Simulation summary

| crystal | system | method | remark | reaction energy relative to isolated adsorbed species, without coadsorbate interactions [eV] |
|---|---|---|---|---|
| the reaction Ru(OH)* → RuO* + H* on Ru(0001) | - | r2SCAN+rVV10//rev-vdW-DF2 | this method puts whole depositions too far uphill | 0.12 |
| BH3* → BH2* + H* on Mo(110) already carrying 8.0 × 10¹⁴ O adatoms/cm² | surface cell area 1.12 nm² | r2SCAN+rVV10//rev-vdW-DF2 | not checked against measurements; the layer rearranges into a higher form than its reference, and a lower one may exist | -0.22 |